In3GaSb4 [P-43m] by PBE (remark: doubtful: the k-mesh, or the interpolation on it, may be too coarse) → elastic Debye temperature 169.9 K
ordered In₀.₅AlGa₀.₅O₃ [R3, no. 146] by r²SCAN → elastic Debye temperature 699.4 K
Ga₂AlPAs₂ [Imm2, no. 44] by PET-MAD-S 1.6 (machine-learned potential) → elastic Debye temperature 368.1 K
Zr3VN4 [Cmmm] by MACE-MPA-0 (machine-learned potential) → elastic Debye temperature 593.4 K
ordered MnSb₀.₇₅As₀.₂₅ [P6̄m2, no. 187] by PET-OMat-S (machine-learned potential) → elastic Debye temperature 284.2 K
B4Sb3As [P-43m] by LDA → elastic Debye temperature 522.1 K
ordered Ga₀.₅Al₀.₅InO₃ [R3, no. 146] by SevenNet-l3i5 (machine-learned potential) → elastic Debye temperature 522.0 K
ordered CdSe₀.₇₅S₀.₂₅ [P4̄3m, no. 215] by PBE → elastic Debye temperature 185.1 K
Hf2NbZr2N5 [C2/m] by SevenNet-0 (machine-learned potential) → elastic Debye temperature 456.8 K
ordered In₀.₄Ga₀.₄Al₀.₂As [Cm, no. 8] by SevenNet-l3i5 (machine-learned potential) → elastic Debye temperature 262.1 K
ordered Sn₀.₅Si₀.₂₅Ge₀.₂₅O₂ [Immm, no. 71] by MACE-MPA-0 (machine-learned potential) → elastic Debye temperature 643.4 K
NbRuAl₂ [I4̄m2, no. 119] by PBEsol → elastic Debye temperature 388.1 K
In3Al2As2Sb3 [Imm2] by PET-OMat-S (machine-learned potential) → elastic Debye temperature 234.6 K
In5P2AsSb2 [Cm] by PET-OMat-S (machine-learned potential) → elastic Debye temperature 231.7 K
ordered In₀.₆Ga₀.₄P₀.₆As₀.₄ [Cm, no. 8] by PET-MAD-S 1.6 (machine-learned potential) → elastic Debye temperature 303.6 K
ordered K₂.₅Na₀.₅SbO₄ [P2, no. 3] by MACE-MPA-0+D3(BJ) (machine-learned potential) → elastic Debye temperature 347.6 K